Calculations on orthorhombic CsErZnSe3 (Cmcm) with r²SCAN+rVV10 yield a mean Bader basin volume (Cs) of 37.1 Å³, a mean Bader basin volume (Er) of 15.3 Å³, a mean Bader basin volume (Zn) of 14.1 Å³ and a mean Bader basin volume (Se) of 36.0 Å³.
With r²SCAN+rVV10, we obtain for KCeSe4 (P4/nbm) an electron density of states mass of 4.4 m_e, an effective density of conduction states at 300 K of 2.3e+20 per cm³, a distance to the next conduction band of its spin of 0.00 eV, a hole mass of 29 m_e, a hole density of states mass of 16 m_e and an effective density of valence states at 300 K of 1.5e+21 per cm³.
Calculations on orthorhombic MgPd4P2 (Cmmm) with DFT-r2SCAN yield a states at the Fermi level of 0.33 per eV per atom.
With DFT-r2SCAN, we obtain for hexagonal CaHgGe (P63mc) a plasma frequency of 1.28 eV, a rms Fermi velocity of 6.14 ×10⁵ m/s, a resistivity times mean free path of 202 ×10⁻¹⁶ Ω m², a lowest plasma frequency of 0.86 eV, a highest plasma frequency of 1.45 eV and a resistivity times mean free path along best axis of 168 ×10⁻¹⁶ Ω m².
Calculations on orthorhombic ScPdAl4 (Cmcm) with DFT-r2SCAN yield a mean Bader basin volume (Sc) of 12.4 Å³, a mean Bader basin volume (Pd) of 32.0 Å³ and a mean Bader basin volume (Al) of 14.7 Å³.
With DFT-r2SCAN, we obtain for monoclinic potassium lutetium double tungstate a quadrupole coupling size (Lu) of 1459 MHz, a highest NQR line (Lu) of 313 MHz, a field gradient Vzz (W) of 28.7 ×10²¹ V/m² and a field gradient's asymmetry (W) of 0.82.
Calculations on hexagonal Hf4C2SeS (P-6m2) with DFT-r2SCAN yield a field gradient Vzz (C) of 0.33 ×10²¹ V/m², a field gradient's asymmetry (C) of 0.00, a field gradient Vzz (Se) of 10.0 ×10²¹ V/m², a field gradient's asymmetry (Se) of 0.00, a field gradient Vzz (S) of 2.77 ×10²¹ V/m² and a field gradient's asymmetry (S) of 0.00.
With DFT-r2SCAN, we obtain for Lu6WO12 (R-3) a mean Bader charge (Lu) of 2.21 e, a mean Bader charge (W) of 3.17 e and a mean Bader charge (O) of -1.37 e.
Calculations on tetragonal Cr2CoPd9 (P4/mmm) with DFT-r2SCAN yield a resistivity times mean free path along worst axis of 17.7 ×10⁻¹⁶ Ω m².
Calculations on monoclinic Ga2VBr8 (C2/m) with r²SCAN+U+rVV10 yield a net magnetic moment of 0.00 μB/atom.
Calculations on tetragonal BaMg2Si2 (I4/mmm) with DFT-r2SCAN yield a plasma frequency of 1.96 eV, a rms Fermi velocity of 4.86 ×10⁵ m/s, a resistivity times mean free path of 64.7 ×10⁻¹⁶ Ω m², a lowest plasma frequency of 1.67 eV, a highest plasma frequency of 2.09 eV and a resistivity times mean free path along best axis of 59.8 ×10⁻¹⁶ Ω m².
Calculations on triclinic Na10Mn2O9 (P-1) with r²SCAN+U yield a mean Bader charge (Na) of 0.86 e, a mean Bader charge (Mn) of 1.80 e and a mean Bader charge (O) of -1.35 e.
Calculations on C7H8N2O2 (Cc) with r²SCAN+rVV10 shifted to the HSE06 gap yield a refractive index at long wavelengths of 2.02, an electronic permittivity of 4.08, a refractive index at 589 nm of 2.34, a birefringence at long wavelengths of 0.948, a birefringence at 589 nm of 1.544 and an onset of direct absorption at 1 per μm of 2.71 eV.
Calculations on rhombohedral FeSbO2 (R-3m) with r²SCAN+U yield a net magnetic moment of 0.00 μB/atom.
With r²SCAN+rVV10, we obtain for monoclinic Cd2AsCl2 (P21/c) an electrons per atom (filled shells, Cd 4d) of 10, a band centre from the valence band top (filled shells, Cd 4d) of -8.49 eV, an electrons per atom (filled shells, As 4s) of 1.7, a band centre from the valence band top (filled shells, As 4s) of -10.68 eV, an electrons per atom (filled shells, As 4p) of 4.1 and a band centre from the valence band top (filled shells, As 4p) of -2.39 eV.
Calculations on monoclinic Ba4AcIr3O12 (C2/m) with DFT-r2SCAN yield an electrons per atom (filled shells, Ba 5p) of 5.9, a band centre from the valence band top (filled shells, Ba 5p) of -12.41 eV, an electrons per atom (filled shells, Ac 6d) of 1.2, a band centre from the valence band top (filled shells, Ac 6d) of -3.51 eV, an electrons per atom (filled shells, Ac 5f) of 0.6 and a band centre from the valence band top (filled shells, Ac 5f) of -2.88 eV.
With DFT-r2SCAN, we obtain for rhombohedral copper aluminum selenide (R3m) a sunlight absorbed by an opaque piece of 76 %, a daylight through a 10 nm film of 67 %, a width of hyperbolic range of 0.00 eV and a mean interband ε2 from 800 to 2500 nm of 0.70.
With DFT-r2SCAN, we obtain for monoclinic La3NiPt8 (Cm) a nearest neighbours (Ni–Pt) of 2.66 Å, a nearest neighbours (Pt–Pt) of 2.66 Å and a nearest neighbours (La–Pt) of 2.98 Å.
Calculations on hexagonal Mn2CuZn6 (P6/mmm) with DFT-r2SCAN yield a mean Bader charge (Mn) of 0.48 e, a mean Bader charge (Cu) of -0.07 e and a mean Bader charge (Zn) of -0.15 e.
With r²SCAN+rVV10, we obtain for monoclinic Tl3LaNp2Te6 (C2/m) a formation energy of -1.12 eV/atom.
With DFT-r2SCAN, we obtain for orthorhombic Ir2ZnB (Cmcm) a states at Fermi level with spin-orbit coupling of 0.33 per eV per atom and a cohesive energy with spin-orbit coupling of 5.40 eV/atom.
With DFT-r2SCAN, we obtain for tetragonal Ti4CoPd3 (P4/mmm) (remark: metallic, and in good metals electrons carry most of the heat) a bulk over shear modulus of 2.92, a longitudinal sound speed of 5.42 km/s, a transverse sound speed of 2.63 km/s, a mean sound speed of 2.95 km/s, a Debye temperature of 357 K and a minimum lattice thermal conductivity of 0.98 W/(m K).
With DFT-r2SCAN, we obtain for hexagonal Mn4AuAlC2 (P-6m2) a nearest neighbours (Mn–C) of 1.99 Å, a nearest neighbours (Mn–Al) of 2.68 Å and a nearest neighbours (Mn–Au) of 2.79 Å.
Calculations on hexagonal Ba3InRu2O9 (P63/mmc) with DFT-r2SCAN yield an electron mass (in the ab plane) of 12 m_e.
Calculations on Ba2MgGa7 (P-4m2) with DFT-r2SCAN yield a shear modulus of 35.2 GPa, a Young's modulus of 85.5 GPa, a Poisson ratio of 0.22, a density of 5.69 g/cm³, a hydrostatic bulk modulus of 50.1 GPa and a universal anisotropy index of 0.39.
With DFT-r2SCAN, we obtain for tetragonal Ti3Co2In (P4/mmm) a quadrupole coupling size (In) of 170 MHz and a highest NQR line (In) of 28.4 MHz.
With DFT-r2SCAN, we obtain for orthorhombic SrRh2Sn4 (Pnma) a plasma frequency of 3.46 eV, a rms Fermi velocity of 5.78 ×10⁵ m/s, a resistivity times mean free path of 25.0 ×10⁻¹⁶ Ω m², a lowest plasma frequency of 1.93 eV, a highest plasma frequency of 5.28 eV and a resistivity times mean free path along best axis of 11.1 ×10⁻¹⁶ Ω m².
Calculations on ZrSe2Br2 (C2/m) with r²SCAN+rVV10 yield a hole density of states mass of 5.4 m_e, an effective density of valence states at 300 K of 3.2e+20 per cm³ and a distance to the next valence band of 0.39 eV.
Calculations on CaCoZnGa2 (P4/mmm) with DFT-r2SCAN yield a site moments (Ca) of 0.10 μB and a site moments (Co) of 0.88 μB.
Calculations on Rb2MnPo2S6 (P63/mcm) with r²SCAN+rVV10 yield an other spins edge below the valence band top of 0.56 eV and an other spins edge above the conduction band bottom of 0.09 eV.
Calculations on tetragonal LaCoSn5 (P4/mmm) with DFT-r2SCAN yield an elastic constant (C11) of 99.4 GPa, an elastic constant (C12) of 52.3 GPa, an elastic constant (C13) of 39.0 GPa, an elastic constant (C33) of 108 GPa, an elastic constant (C44) of 26.0 GPa and an elastic constant (C66) of 50.0 GPa.
With DFT-r2SCAN, we obtain for tetragonal NbAu2Zn3 (P4/mmm) a states at Fermi level with spin-orbit coupling of 0.42 per eV per atom.